compound; system; functional; remark; (+4/+2) charge transition level above the VBM of amorphous InGaZn₄O₇ [eV]
V_O with added S near the a-Al₂O₃/a-InGaZn₄O₇ interface; 0.2 Å into the amorphous Al2O3 from interface 1; TASK; "one site in one model; the glass itself may hold the carrier; includes a wider rearrangement of the stack; the same calculation in HSE06 missed its lab check"; 0.14